Simulation summary

amorphous HfO2 with 6.7 OH per nm², reaction [C4H9S]* + GaMe3 → Me* + [C4H9S]GaMe2 (GaMe3 = trimethylgallium) at a full inhibitor layer of butanethiol (bound by BuSH + OH* → C4H9S* + H2O; 3.3 per nm²), less one molecule per cell,, 1.19 nm² cell; rev-vdW-DF2//r²SCAN+rVV10 (remark: not checked against measurements; one patch of a glass that a learned potential made); ΔE_r for non-interacting reactants going to non-interacting products 1.68 eV
bare TiN(100), reaction Mo(CO)6 → Mo(CO)5* + CO* at a full inhibitor layer of butanethiol (bound by BuSH → C4H9S* + ½ H2; 5.6 per nm²), less one molecule per cell,, 1.78 nm² cell; r²SCAN+rVV10 (remark: not checked against measurements; a structure isn't fully relaxed; from a constrained structure, not a true saddle; the reference layer relaxed to a lower form); E_TS relative to the separated reactants 2.22 eV; activation barrier from the adsorbed state 2.62 eV; transition-state destabilization by the inhibitor (positive if raised), inhibited minus uninhibited surface at their respective best sites 3.30 eV
a-SiO₂ with an OH site density of 4.1 sites/nm², reaction O-H* + Ru(EtCp)2 → O-Ru(EtCp)* + EtCpH (Ru(EtCp)2 = bis(ethylcyclopentadienyl)ruthenium) at a full inhibitor layer of phenol (bound by phenol + OH* → C6H5O* + H2O; 4.1 per nm²), less one molecule per cell,, supercell area 1.45 nm², p_gas = 10 Pa; transition-state theory on r²SCAN+rVV10 (remark: not checked against measurements; from a constrained structure, not a true saddle; one patch of a glass that a learned potential made; the slab has a lower form; with estimated vibrations); log10 of the frequency factor for reaction of the adsorbed molecule in s⁻¹ at 250 °C 11.1; log10 of the first-order rate constant for reaction of the adsorbed species, in s⁻¹, at 250 °C -47.6
bare Ru(0001), H2O adsorbed on a full inhibitor layer of 1-octanethiol (bound by OctSH → C8H17S* + ½ H2; 5.7 per nm²), 1.57 nm² cell; r²SCAN+rVV10 (remark: this method missed its lab check on layers' densities and losses); non-dissociative adsorption energy (negative if bound) -0.32 eV
(2×1) oxygen-covered W(110) surface (½ ML in threefold sites), reaction HfCl4 → HfCl3* + Cl* at a full inhibitor layer of (dimethylamino)trimethylsilane (bound by SiMe3(NMe2) → SiC3H9* + C2H6N*; 1.2 per nm²), supercell area 1.70 nm², p_gas = 10 Pa; transition-state theory on r²SCAN+rVV10 (remark: not checked against measurements; a higher saddle may lie on the way; no saddle was found; the product can fall back, so it assumes a further step that takes 1 s; the products lie above the transition state; with estimated vibrations); lg(r_net / s⁻¹) per site, competing pathways excluded, T = 150 °C -2.1; lg(r_net / s⁻¹) per site, competing pathways excluded, T = 250 °C -1.7; lg(r_net / s⁻¹) per site, competing pathways excluded, T = 350 °C -1.6